Calculated properties

Within evGW@r2SCAN, In2Ga2Al3Sb7 [P1] is found to have a calculated largest eigenvalue gap in the neighborhood of the Fermi level of 1.236 eV and a calculated HOMO-LUMO energy gap ΔEHL of 1.236 eV. Within HSE06 hybrid DFT, CaMnRhP2 (100) [I-4m2] (d_slab = 7.9 Å) is found to have a density of states within about 0.2 eV of the Fermi energy of 0.266 states/eV per atom, a spin polarization near EF of 49.81 % and a largest on-site spin moment of 3.859 μB. Within PET-MAD-S 1.6 (machine-learned potential), SrPS4 [P-1] is found to have a wavenumber of the lowest-lying optical phonon at the Brillouin zone centre (negative if imaginary) of 46.74 cm-1. Co3Pt5 (110) [P4/mmm] (d_slab = 9.5 Å) was studied in HSE06 hybrid DFT, where its work function Φ equals 5.0 eV. Within r2SCAN meta-GGA, TiNi2Si2 (100) [P4/nmm] (d_slab = 7.1 Å) is found to have a density of states within about 0.2 eV of the Fermi energy of 0.630 states/eV per atom. AuAg3 (010) [C2/m] (d_slab = 5.7 Å) was studied in r2SCAN meta-GGA, where its calculated bandgap equals 0.0 eV. Na substituting for Mg in Mg6MnO8 [Fm-3m] (16.7% Na) was studied in HSE06 hybrid DFT, where its calculated largest eigenvalue gap in the neighborhood of the Fermi level equals 3.202 eV, its calculated HOMO-LUMO energy gap ΔEHL equals 0.276 eV, its net magnetic moment of the simulation cell (spin only) equals 2 μB and its largest on-site spin moment equals 2.824 μB. Within HSE06 hybrid DFT, Cd_In in InGa2N3 [Pmn2_1] (1/4 substitution) (remark: doubtful: the k-mesh, or the interpolation on it, may be too coarse) is found to have a calculated largest eigenvalue gap in the neighborhood of the Fermi level of 1.205 eV, a net magnetic moment of the simulation cell (spin only) of 0.222 μB and a largest on-site spin moment of 0.041 μB. HgGeSe (010) [P2_1/m] (d_slab = 5.9 Å) was studied in DFT (PBEsol), where its electron affinity equals 4.0 eV. MnAl3 [P4_2/mnm] was studied in DFT (PBEsol), where its B0 equals 110 GPa. CeCu2In [Fm-3m] was studied in DFT (PBEsol), where its density of states within about 0.4 eV of the Fermi energy equals 2.056 states/eV per atom, its spin polarization near EF equals 12.29 % and its largest on-site spin moment equals 0.122 μB. Measurements on CeCu2In (Fm-3m) find an ordered moment of 0.1 μB (for Ce). A nanosheet of MnBr2 (manganese(II) bromide) [P6_3mc] (thickness of 2 layers) was studied in EV93, where its VBM depth below vacuum equals 5.7 eV. CrTaC2 [P4/mmm] was studied in MACE-MPA-0 (machine-learned potential), where its formation energy from the elements equals -0.2 eV atom⁻¹. Within r2SCAN+rVV10, F_i× in HgMnF6 [R-3] (supercell size: 32 atoms, reference: pure elements) is found to have an E_form of 0.8 eV. Within r2SCAN meta-GGA, the (11-20) surface of CaMg2AsSb [P3m1] (6.7 Å film) is found to have a VBM depth below vacuum of 4.6 eV. The (100) surface of HfTiCu3 [P4/nmm] (6.3 Å film) was studied in DFT-LDA, where its work function Φ equals 3.6 eV. HfPd2Ag (110) [P4/mmm] (d_slab = 4.8 Å) was studied in HSE12s (remark: doubtful), where its work function Φ equals 4.1 eV. Within EAM (force field), Ni3AgAl4 [R3m] is found to have a wavenumber of the lowest-lying optical phonon at the Brillouin zone centre (negative if imaginary) of 43.77 cm-1. Ta substituting for Ti in D022 TiAl3 [I4/mmm] (1 in 9) was studied in HSE06 hybrid DFT, where its density of states within about 0.4 eV of the Fermi energy equals 0.312 states/eV per atom. Within HSE06 hybrid DFT, the (10-10) surface of Zr3Co2PtAl3 [P-62m] (18.0 Å film) is found to have a calculated bandgap of 0.0 eV. ScMnGe (10-10) [P-62m] (d_slab = 11.3 Å) was studied in r2SCAN meta-GGA, where its magnetic moment equals 1.3 Bohr magnetons per atom. Ga_Cd (next to 4 Se) in Cd3Se2Te [P31m] (1/18 substitution) was studied in r2SCAN meta-GGA, where its ΔE_sub equals 1.1 eV. HfTi2C2 [R-3m] was studied in DFT (PBEsol), where its wavenumber of the lowest-lying optical phonon at the Brillouin zone centre (negative if imaginary) equals 173.5 cm-1. Within PBEsol+DMFT, the (11-20) surface of Ti4CrAlC2 [P-6m2] (4.5 Å film) is found to have a largest persistent d-electron local moment in the paramagnet of 0.477 μB, a max. d-shell μ_inst of 2.150 μB and a quasiparticle mass renormalization of 1.234.